gas-phase dissociation Hf(MeCp)2(OMe)⁺ → Hf(MeCp)2⁺ + OCH3 | ωB97M-V//ωB97X-D3(BJ) (remark: not checked against measurements) | ΔE$_{diss}$(0 K) 4.93 eV
reaction Cd(OH)$_2$⁺(g) → Cd(OH)(g) + OH⁺(g) | ωB97M-V//ωB97X-D3(BJ) (remark: not checked against measurements) | ΔE$_{diss}$(0 K) 6.15 eV
gas-phase dissociation SnMe3I⁺ → SnMe3⁺ + I | ωB97M-V//ωB97X-D3(BJ) (remark: not checked against measurements) | ΔE$_{diss}$(0 K) 0.73 eV
Nb⁻ formation from gas-phase NbF⁻ by fluorine atom loss | ωB97M-V//ωB97X-D3(BJ) (remark: not checked against measurements; a ground state's spin is unsure; an atom's spin-orbit lowering may be too small) | ΔE$_{diss}$(0 K) 6.10 eV
the gas-phase dissociation AlH(nBu)⁻ → AlH⁻ + nBu | ωB97M-V//ωB97X-D3(BJ) (remark: not checked against measurements) | ΔE$_{diss}$(0 K) 2.62 eV
gas-phase dissociation Ni(OH)(Me-amd)⁺ → Ni(OH) + Me-amd⁺ (rearranged), Me-amd: N,N'-dimethylacetamidinato | ωB97M-V//ωB97X-D3(BJ) (remark: not checked against measurements; a ground state's spin is unsure) | ΔE$_{diss}$(0 K) 4.31 eV
unimolecular decomposition of the free TiCl(NH$_2$)$_2$ cation to Cl + Ti(NH$_2$)$_2$⁺ | ωB97M-V//ωB97X-D3(BJ) (remark: not checked against measurements) | ΔE$_{diss}$(0 K) 3.99 eV
gas-phase unimolecular decomposition of the CH$_2$F cation to CHF + H⁺ | ωB97M-V//ωB97X-D3(BJ) (remark: not checked against measurements) | ΔE$_{diss}$(0 K) 8.49 eV
gas-phase dissociation AlH2(NEt2)⁻ → AlH(NEt2)⁻ + H | ωB97M-V//ωB97X-D3(BJ) (remark: not checked against measurements; the ion is at best metastable) | ΔE$_{diss}$(0 K) 2.42 eV
gas-phase dissociation [(TaCl5)2]⁺ → TaCl5⁺ + TaCl5 | ωB97M-V//ωB97X-D3(BJ) (remark: not checked against measurements) | ΔE$_{diss}$(0 K) 1.20 eV
O⁻ formation from gas-phase PbOF$_2$⁻ by neutral loss of PbF$_2$ | ωB97M-V//ωB97X-D3(BJ) (remark: not checked against measurements) | ΔE$_{diss}$(0 K) 3.13 eV
gas-phase fragmentation of precursor ion [BH$_2$(OH$_2$)]⁻ (a loose complex) to product ion [BH$_2$]⁻ by neutral loss of H$_2$O | ωB97M-V//ωB97X-D3(BJ) (remark: not checked against measurements; a ground state's spin is unsure) | ΔE$_{diss}$(0 K) 3.87 eV
gas-phase dissociation BH2Ph⁺ → BHPh⁺ + H | ωB97M-V//ωB97X-D3(BJ) (remark: not checked against measurements) | ΔE$_{diss}$(0 K) 1.79 eV
the gas-phase dissociation MgCl(NCO)⁻ → Mg(NCO) + Cl⁻ | ωB97M-V//ωB97X-D3(BJ) (remark: not checked against measurements) | ΔE$_{diss}$(0 K) 2.29 eV
gas-phase dissociation InH2(NEtMe)⁺ → InH2 + NEtMe⁺ (rearranged) | ωB97M-V//ωB97X-D3(BJ) (remark: not checked against measurements) | ΔE$_{diss}$(0 K) 0.58 eV
the gas-phase dissociation SO2Br2⁻ → SO2Br⁻ + Br | ωB97M-V//ωB97X-D3(BJ) (remark: not checked against measurements) | ΔE$_{diss}$(0 K) 0.72 eV